Computed values

## SnSiNSb [P3m1, no. 156], at 6 GPa
r²SCAN results
density of states within about 0.2 eV of the Fermi level: 0.171 states/eV per atom
mean Fermi velocity: 6.042 10⁵ m/s

## Nb2Hf [Fd-3m, no. 227]
GGA-PBEsol results
density of states within about 0.2 eV of the Fermi level: 1.865 states/eV per atom

## SnSrP [P-6m2, no. 187]
GGA-PBE results
density of states within about 0.2 eV of the Fermi level: 0.440 states/eV per atom
mean Fermi velocity: 6.059 10⁵ m/s

## RuCuAl4 [Cmmm], -0.5% biaxial strain in the (100) plane
r²SCAN results
density of states within about 0.2 eV of the Fermi level: 0.291 states/eV per atom
energy relative to the unstrained cell: 0.546 meV/atom
mean in-plane stress, positive in tension: -1.292 GPa

## PtIrGeSi [P2_1/m, no. 11]
GGA-PBE results
density of states within about 0.2 eV of the Fermi level: 0.152 states/eV per atom

## β-AlLi, at 8 GPa
MS2 results
density of states within about 0.2 eV of the Fermi level: 0.083 states/eV per atom

## AlB2-type ZrB2, uniaxial strain ε = +1.2% along [11-20]
r²SCAN results
density of states within about 0.2 eV of the Fermi level: 0.102 states/eV per atom
energy relative to the unstrained cell: 2.440 meV/atom
uniaxial stress, positive in tension: 6.338 GPa

## HfZr [P-6m2], -3% biaxial strain in the (0001) plane
r²SCAN results
density of states within about 0.2 eV of the Fermi level: 0.811 states/eV per atom
mean Fermi velocity: 3.556 10⁵ m/s
energy relative to the unstrained cell: 27.41 meV/atom
mean in-plane stress, positive in tension: -6.418 GPa

## Pd2CoSi6 [P-3m1, no. 164]
GGA-PBE results
density of states within about 0.2 eV of the Fermi level: 0.218 states/eV per atom

## RuAs [P6_3/mmc, no. 194]
rSCAN results
density of states within about 0.2 eV of the Fermi level: 0.665 states/eV per atom
mean Fermi velocity: 4.779 10⁵ m/s

## CoPd2Pt [Cm]
GGA-PBE results
density of states within about 0.2 eV of the Fermi level: 1.138 states/eV per atom
mean Fermi velocity: 2.908 10⁵ m/s
spin polarisation near the Fermi level: -55.05 %
largest spin moment on one atom: 2.081 μB

## SnNiCuPd [F-43m, no. 216], at 2.5 GPa
GGA-PBEsol results
density of states within about 0.2 eV of the Fermi level: 0.483 states/eV per atom
mean Fermi velocity: 7.241 10⁵ m/s

## AlWZr2N4 [Cm, no. 8]
rev-vdW-DF2 results
remark: doubtful: the average over energy may be far from the value at the Fermi level itself, and can even change the other way
density of states within about 0.2 eV of the Fermi level: 0.307 states/eV per atom

## rocksalt CdTe [Fm-3m, no. 225]
LDA results
density of states within about 0.2 eV of the Fermi level: 0.458 states/eV per atom
mean Fermi velocity: 5.944 10⁵ m/s
shear modulus (Hill average): 24.16 GPa
Young's modulus (Hill average): 64.08 GPa
elastic constant C11: 114.4 GPa
elastic constant C12: 35.02 GPa
measured: CdTe (F-43m): shear modulus = 14 GPa (polycrystal, 298 K), Young's modulus = 38.4 GPa

## TiVO4 [Cmmm], on the lattice of TiNbO4
PBE+rVV10L results
density of states within about 0.2 eV of the Fermi level: 0.512 states/eV per atom
spin polarisation near the Fermi level: 99.92 %
largest spin moment on one atom: 0.982 μB

## Cu6SnGe [Pmm2], +3% uniaxial strain along [001]
LDA results
density of states within about 0.2 eV of the Fermi level: 0.289 states/eV per atom

## WNbS3Se [P3m1, no. 156]
rev-vdW-DF2 results
density of states within about 0.2 eV of the Fermi level: 0.463 states/eV per atom

## hcp Al [P6_3/mmc, no. 194]
GGA-PBE results
density of states within about 0.2 eV of the Fermi level: 0.405 states/eV per atom
mean Fermi velocity: 14.94 10⁵ m/s

## L12 MnPt3 [Pm-3m]
GGA-PBE results
density of states within about 0.2 eV of the Fermi level: 0.814 states/eV per atom
mean Fermi velocity: 4.092 10⁵ m/s
spin polarisation near the Fermi level: 22.57 %
shear modulus (Hill average): 91.15 GPa
Young's modulus (Hill average): 239.7 GPa
elastic constant C11: 304.0 GPa

## MnFe2Pt [P3m1], on the lattice of MnFe2Co
GGA-PBE results
remark: doubtful
density of states within about 0.2 eV of the Fermi level: 1.002 states/eV per atom
mean Fermi velocity: 3.488 10⁵ m/s
Drude plasma energy (mean over directions): 6.202 eV
Drude plasma energy (in the basal plane): 7.066 eV
Drude plasma energy (along c): 3.941 eV
resistivity times mean free path, ρλ (mean over directions): 5.688 10⁻¹⁶ Ω m²

## CuSe [F-43m, no. 216]
revTPSS results
density of states within about 0.2 eV of the Fermi level: 0.794 states/eV per atom
mean Fermi velocity: 5.363 10⁵ m/s
energy relative to the P63/mmc structure: 3.83 meV/atom

## ErCuNiSi2 [I-4m2]
GGA-PBE results
density of states within about 0.2 eV of the Fermi level: 1.107 states/eV per atom
spin polarisation near the Fermi level: -59.86 %
largest spin moment on one atom: 2.594 μB

## CuGeSSe [Pmn2_1, no. 31]
rev-vdW-DF2 results
density of states within about 0.2 eV of the Fermi level: 0.443 states/eV per atom

## hcp K [P6_3/mmc, no. 194]
PBE+D3(BJ) results
remark: doubtful: the k-mesh, or the interpolation on it, may be too coarse
density of states within about 0.2 eV of the Fermi level: 0.745 states/eV per atom
mean Fermi velocity: 7.906 10⁵ m/s